DFT results

Within r²SCAN, a Ga atom (bonded to 4 O; to 5 O without the defect; 2.29 Å from the defect) at an O vacancy (charge 0; the missing O was bonded to 2 In, 1 Ga and 1 Zn; nearest metals In at 1.5 Å, In at 1.7 Å, Ga at 2.3 Å, Zn at 2.9 Å and Ga at 3.4 Å) in amorphous In-Ga-Zn oxide (In:Ga:Zn = 3:1:2) (remark: such values missed their lab check; a learned potential made the glass; includes a lasting rearrangement of the glass) is found to have a nuclear quadrupole coupling constant C_Q of ⁷¹Ga of 10.8 MHz and an electric field gradient asymmetry parameter of 0.59.
Sc(CH3NC(CH3)NCH2)* → Sc* + CH3NC(CH3)NCH2* over the Al/Sc-terminated Al3Sc (111) surface was studied in optB88-vdW//rev-vdW-DF2 (remark: this method puts whole depositions too far uphill), where its ΔE of reaction with adsorbates at infinite separation equals 0.84 eV.
Magnesium replacing silicon in β-Si3N4 (charge state -2) was studied in HSE (remark: its small supercell probably lowers the symmetry), where its Mg self-force constant along the softest principal axis equals 15.6 eV/Å², its Mg self-force constant in the principal direction of intermediate stiffness equals 18.1 eV/Å² and its maximum principal value of the onsite force-constant tensor Φ_ii of the magnesium atom equals 21.2 eV/Å².
the reaction TiCl4(g) + 13 AlH(CH3)2(g) → Al3Ti(s) + 6 Al(CH3)3(g) + 4 Al(CH3)2Cl(g) + 13/2 H2(g) was studied in ωB97M-V with measured sublimation enthalpies and rev-vdW-DF2's formation energy of the solid (remark: this method missed its lab check), where its ΔH_298K for the reaction equals -8.18 eV.
An In atom (neighbours O at 2.08, 2.09, 2.13, 2.24, 2.38 and 2.64 Å; nearest metal Zn at 2.85 Å; 5.76 Å from the defect) at an O vacancy holding one H (charge 0; as H on metal; the missing O was bonded to 1 In, 1 Ga and 1 Zn; nearest metals Ga at 1.9 Å, Zn at 2.3 Å, In at 2.3 Å, Zn at 2.7 Å and In at 3.2 Å) in InGaZnO4 (amorphous, low density, 5.24 g/cm³) was studied in HSE06 on r2SCAN geometries (remark: not checked against measurements; a learned potential made the glass; it may ionize in a larger cell; this method's Ga and In couplings were 30 to 70% too small in two measured radicals; the isotropic part lacks core polarization; this form is never the stable one in HSE06), where its a_iso(¹¹⁵In) equals 62.7 MHz, its smallest-magnitude principal value of the ¹¹⁵In hyperfine tensor equals 62.0 MHz, its principal ¹¹⁵In hyperfine coupling constant of intermediate magnitude equals 62.1 MHz and its principal value of A(¹¹⁵In) with the largest magnitude equals 64.1 MHz.
the gas-phase dissociative electron attachment e⁻ + AlBr → Al⁻ + Br was studied in PBE0-D3(BJ)//ωB97X-D3(BJ) (remark: not checked against measurements), where its thermochemical threshold E_th(0 K) equals 3.94 eV.
Manganese replacing germanium in ordered Ge0.25Si0.75 in P-4m2 (ordered phase of the alloy, optimal growth conditions for incorporation, chemical potentials of -0.83 eV (Mn) and 0 eV (Ge) relative to their elemental references) was studied in r2SCAN with HSE06 band edges (remark: not checked against measurements), where its E_f(q = +1, E_F = E_VBM) equals 2.51 eV, its E_f(q = 0, E_F = E_VBM) equals 2.69 eV, its E_f(q = -1, E_F = E_VBM) equals 3.38 eV, its E_f(q = -2, E_F = E_VBM) equals 4.69 eV and its defect formation enthalpy with the Fermi energy at midgap equals 2.69 eV.
Within r2SCAN-D4//ωB97X-D3(BJ), the electron-induced heterolytic cleavage SnHBr3 → SnHBr2⁺ + Br⁻ in the gas phase (remark: not checked against measurements) is found to have a thermochemical threshold E_th(0 K) of 7.83 eV.
Co_Pt point defect in suspended monolayer 1T-PtSe2 was studied in r2SCAN+rVV10 (remark: not checked against measurements), where its formation energy when neutral (from hcp Co and fcc Pt) equals 0.94 eV.
Within GGA-PBEsol, Cu diffusion along the (11-21)[1-100] symmetric tilt grain boundary in hcp Ru (remark: the same calculation in r2SCAN missed its lab check) is found to have an energy penalty for substitutional occupancy by Cu relative to its most stable state there of 0.00 eV and a relative energy of the substitutional Cu–vacancy pair on Ru sites, referenced to the most stable Cu state there of 1.99 eV.
Within RPBE//rev-vdW-DF2, transfer of one H atom from adsorbed cyclo[CH(SiH2)CHCHCHCH] to the surface, giving cyclo[CH(SiH)CHCHCHCH]*, on the silicon-terminated (110) facet of Mo3Si (remark: the top lies below the separated reactants or products) is found to have an E_TS − E_IS, with the adsorbed reactant as initial state of -0.03 eV.
the gas-phase ion-pair formation e⁻ + GaMe2Et → GaMeEt⁺ + CH3⁻ + e⁻ was studied in B2GP-PLYP-D3(BJ)//ωB97X-D3(BJ) (remark: not checked against measurements), where its thermochemical threshold E_th(0 K) equals 9.00 eV.